Calculated properties

[ωB97X-D3(BJ)] homogeneous gas-phase protolytic reaction between GaF3 and HBr producing GaBrF2 and HF: first reactant's reacting Ga–F bond length = 1.73 Å, Mayer bond order of the first reactant's reacting gallium–fluorine bond = 1.06, Ga Hirshfeld charge (first reactant) = 0.83 e, H–Br interatomic distance for the bond undergoing reaction in the second reactant = 1.42 Å, BO_Mayer(H–Br) of the reacting bond in reactant 2 = 0.99
[ωB97X-D3(BJ)] the gas-phase ligand exchange RhF6 + Ga(CH3)3 → Rh(CH3)F5 + Ga(CH3)2F: Ga-F bond length in the second product (bond formed by the reaction) = 1.78 Å, MBO(Ga–F) for the new bond in the second product = 0.93, Hirshfeld charge of the gallium atom in the second product = 0.59 e